DFT results

1. monoclinic WAlSe₄ (No. 12): PET-OMat-S+D3(BJ) (machine-learned potential) formation energy -0.44 eV per atom
2. hexagonal HfN (No. 194): PBEsol formation energy -1.92 eV per atom [observed: HfN (NaCl type, Fm-3m): formation enthalpy = -369.4 kJ/mol]
3. orthorhombic CrIr₂Rh (No. 40): r2SCAN formation energy -0.18 eV per atom
4. tetragonal Al₂PSb (No. 122): HSE06 formation energy -0.47 eV per atom
5. VMo4Sn (Cmmm): MACE-MPA-0 (machine-learned potential) formation energy 0.09 eV per atom
6. Li6AsPS2Se6 (Cm): PET-OMAD-S (machine-learned potential) formation energy -0.76 eV per atom
7. GeAs5 (C2/m): PBEsol+D3(BJ) (remark: doubtful: it includes the strain energy of another functional's geometry) formation energy 0.05 eV per atom
8. Sn3GeCSi7 (Cm): MS-PBEl (remark: doubtful: it includes the strain energy of another functional's geometry) formation energy 0.27 eV per atom
9. triclinic Ti₁₀ON (No. 2): OFR2 (remark: doubtful: it includes the strain energy of another functional's geometry) formation energy -0.87 eV per atom
10. cubic Si₄Sn₃Ge (No. 215): PBEsol formation energy 0.13 eV per atom
11. orthorhombic Nb₃N (No. 62): r2SCAN formation energy -0.72 eV per atom
12. orthorhombic Ta₃NbSi₃ (No. 63): SevenNet-l3i5 (machine-learned potential) formation energy -0.36 eV per atom
13. orthorhombic KNi₂Sb₂P₂ (No. 71): LDA (remark: doubtful: it includes the strain energy of another functional's geometry) formation energy -0.21 eV per atom
14. tetragonal WMoGe₄ (No. 123): LDA (remark: doubtful: it includes the strain energy of another functional's geometry) formation energy -0.14 eV per atom
15. LaScCu2Ni2 (P-3m1): r2SCAN formation energy -0.26 eV per atom
16. orthorhombic K₃NbO₂S₂ (No. 42): MACE-MPA-0 (machine-learned potential) formation energy -1.78 eV per atom
17. rhombohedral CuIrS₂ (No. 166): PET-OMat-S (machine-learned potential) formation energy -0.29 eV per atom
18. monoclinic AgPbAsS₃ (No. 14): r2SCAN+rVV10 formation energy -0.41 eV per atom
19. monoclinic Cu₂HgSnSe₃S (No. 8): LAK (remark: doubtful: it includes the strain energy of another functional's geometry) formation energy -0.32 eV per atom
20. CaMnRhP2 (I-4m2): HSE06 (remark: doubtful: it includes the strain energy of another functional's geometry) formation energy -0.64 eV per atom
21. monoclinic CuAsF₅ (No. 15): LDA (remark: not the ground state; doubtful: it includes the strain energy of another functional's geometry) formation energy -1.86 eV per atom
22. Rh6NiPt (Cmmm): LDA (remark: doubtful: it includes the strain energy of another functional's geometry) formation energy 0.03 eV per atom
23. orthorhombic Cs₂P₃ (No. 69): PBEsol formation energy -0.49 eV per atom
24. triclinic Nb₄Ru₅Ir (No. 2): optB86b-vdW (remark: doubtful: it includes the strain energy of another functional's geometry) formation energy -0.22 eV per atom